[r2SCAN meta-GGA] amorphous In-Ga-Zn oxide (In:Ga:Zn = 2:3:1), O atom (bonded to 2 In, 1 Ga and 1 Zn; to 1 In, 1 Ga and 1 Zn without the defect; 3.01 Å from the defect) at an O vacancy holding one H (charge -1; as H on metal; the missing O was bonded to 1 In, 1 Ga and 2 Zn; nearest metals Zn at 1.8 Å, Zn at 1.9 Å, Ga at 2.1 Å, In at 2.4 Å and In at 3.4 Å) (remark: such values missed their lab check; a learned potential made the glass; metals trap two of the electrons, and in HSE06 such forms are almost never as stable as charge +1; the sign means little, as η is near 1): C_Q(¹⁷O) = 3.59 MHz, quadrupole asymmetry parameter η = 0.92
[HSE06 on r2SCAN geometries] amorphous mixed oxide of indium, gallium and zinc in the atomic proportions 2:1:3, O atom (bonded to 3 Zn at 1.81 to 1.94 Å), undefected host, quenched structure no. 5 (remark: such values missed their lab check; a learned potential made the glass): C_Q(¹⁷O) = 4.98 MHz
[HSE06 on r2SCAN geometries] amorphous mixed oxide of indium, gallium and zinc in the atomic proportions 3:2:1, O atom (bonded to 1 In and 2 Ga at 1.85 to 2.07 Å), undefected host, quenched structure no. 5 (remark: such values missed their lab check; a learned potential made the glass): C_Q(¹⁷O) = 5.45 MHz
[HSE06 on r2SCAN geometries] amorphous In-Ga-Zn oxide (In:Ga:Zn = 2:1:2), O atom (bonded to 3 In and 1 Zn; 2.82 Å from the defect) at an O vacancy with one H 2.1 Å away (charge -1; as H on metal; the missing O was bonded to 3 In and 1 Zn; the metals nearest to the vacant site are Zn at 1.7 Å, In at 1.7 Å, In at 2.1 Å, In at 2.6 Å and Zn at 3.6 Å) (remark: such values missed their lab check; a learned potential made the glass; it may ionize in a larger cell; metals trap two of the electrons, and in HSE06 such forms are almost never as stable as charge +1): C_Q(¹⁷O) = -2.81 MHz